First-principles data

* Mg₄Pt₂Au₃ (C2/m): DFT (r2SCAN) reflectivity for light of wavelength 450 nm 56 %, reflectivity for light of wavelength 550 nm 64 %, reflectivity for light of wavelength 633 nm 72 %, reflectivity for light of wavelength 650 nm 72 %
* ScZr₂Ru₅Si₂ (P4/mbm): DFT (r2SCAN) reflectivity for light of wavelength 450 nm 51 %, reflectivity for light of wavelength 550 nm 53 %, reflectivity for light of wavelength 633 nm 55 %, reflectivity for light of wavelength 650 nm 54 %
* Sc₂InAlC (P4/mmm): DFT (r2SCAN) reflectivity for light of wavelength 450 nm 49 %, reflectivity for light of wavelength 550 nm 50 %, reflectivity for light of wavelength 633 nm 52 %, reflectivity for light of wavelength 650 nm 52 %
* Y2Pd4InSi3 (P-4m2): DFT (r2SCAN) reflectivity for light of wavelength 450 nm 43 %, reflectivity for light of wavelength 550 nm 48 %, reflectivity for light of wavelength 633 nm 58 %, reflectivity for light of wavelength 650 nm 57 %
* Ni2Al (Pnma): DFT (r2SCAN) reflectivity for light of wavelength 450 nm 44 %, reflectivity for light of wavelength 550 nm 54 %, reflectivity for light of wavelength 633 nm 59 %, reflectivity for light of wavelength 650 nm 59 %
* HfPd₂Cu (Pmmn): DFT (r2SCAN) reflectivity for light of wavelength 450 nm 48 %, reflectivity for light of wavelength 550 nm 50 %, reflectivity for light of wavelength 633 nm 49 %, reflectivity for light of wavelength 650 nm 48 %
* ScPd₃Sn (Cmcm): DFT (r2SCAN) reflectivity for light of wavelength 450 nm 43 %, reflectivity for light of wavelength 550 nm 45 %, reflectivity for light of wavelength 633 nm 48 %, reflectivity for light of wavelength 650 nm 49 %
* Cu₃Ag₂Zn₄ (C2/m): DFT (r2SCAN) reflectivity for light of wavelength 450 nm 56 %, reflectivity for light of wavelength 550 nm 66 %, reflectivity for light of wavelength 633 nm 81 %, reflectivity for light of wavelength 650 nm 85 %
* MgPdPt4 (P21/m): DFT (r2SCAN) reflectivity for light of wavelength 450 nm 60 %, reflectivity for light of wavelength 550 nm 67 %, reflectivity for light of wavelength 633 nm 71 %, reflectivity for light of wavelength 650 nm 72 %
* YMg5Ir2 (Immm): DFT (r2SCAN) reflectivity for light of wavelength 450 nm 54 %, reflectivity for light of wavelength 550 nm 61 %, reflectivity for light of wavelength 633 nm 63 %, reflectivity for light of wavelength 650 nm 64 %
* Ca₂Pd₂Pt₆P (Amm2): DFT (r2SCAN) reflectivity for light of wavelength 450 nm 55 %, reflectivity for light of wavelength 550 nm 61 %, reflectivity for light of wavelength 633 nm 63 %, reflectivity for light of wavelength 650 nm 63 %
* iodine (Immm): r2SCAN+rVV10 reflectivity for light of wavelength 450 nm 36 %, reflectivity for light of wavelength 550 nm 61 %, reflectivity for light of wavelength 633 nm 64 %, reflectivity for light of wavelength 650 nm 64 %